[LDA on r2SCAN+rVV10 geometries] short-circuited Ru(0001)/ZrO₂(001)/Ru(0001) capacitor with a polar Pca2_1 film, 8 cation planes thick, hcp Ru strained to fit the film, abrupt single-domain model, polarization counted from cubic fluorite, polarized from bottom to top, with one O moved from the film's outermost layer into the electrode at the top interface, one per 80 Å², neutral cell (remark: the same calculation in r2SCAN+rVV10 missed its lab check; the electrode is strained by up to 5.5%; includes a slide or shear of the stack): energy with that O displaced into the electrode, relative to leaving it in place = 3.94 eV
[r2SCAN+rVV10] ferroelectric o-phase (Pca21) Hf₀.₅Zr₀.₅O₂ (001) layer between two grounded Zr-terminated ZrB₂ (0001) contacts, 8 cation planes thick, ordered alloy, AlB2-type ZrB2 strained to fit the film, abrupt single-domain model, polarization counted from cubic fluorite, polarized from bottom to top, with one O moved from the film's outermost layer into the electrode at the top interface, one per 79 Å², neutral cell (remark: this method missed its lab check; the moved atom left the layer that it was put in; the film became distorted at an interface): energy with that O displaced into the electrode, relative to leaving it in place = 0.15 eV
[LDA on r2SCAN+rVV10 geometries] a shorted capacitor of polar (Pca21) Hf0.5Zr0.5O2 (001) between Ti-ended TiN(111) electrodes, 8 cation planes thick, ordered alloy, rock-salt TiN strained to fit the film, abrupt single-domain model, polarization counted from cubic fluorite, polarized from bottom to top, with one O moved from the film's outermost layer into the electrode at the top interface, one per 79 Å², neutral cell (remark: the same calculation in r2SCAN+rVV10 missed its lab check; an electrode reconstructed; the defect may be spread over several sites; the film became distorted at an interface): energy with that O displaced into the electrode, relative to leaving it in place = 0.30 eV
[RPBE on r2SCAN+rVV10 geometries] a shorted capacitor of polar (Pca21) ZrO2 (001) between IrAl(110) electrodes, 8 cation planes thick, CsCl-type IrAl strained to fit the film, abrupt single-domain model, polarization counted from cubic fluorite, polarized from bottom to top, with one O moved from the film's outermost layer into the electrode at the bottom interface, one per 80 Å², neutral cell (remark: the same calculation in r2SCAN+rVV10 missed its lab check; an electrode reconstructed): energy with that O displaced into the electrode, relative to leaving it in place = 2.60 eV